{"compound": "hexagonal Ti2CBi", "space_group": "#194", "method": "r2SCAN meta-GGA", "net magnetic moment [μB per atom]": 0.00}
{"compound": "rhombohedral AlLuO3", "space_group": "#167", "method": "DFT (PBE)", "net magnetic moment [μB per atom]": 0.00}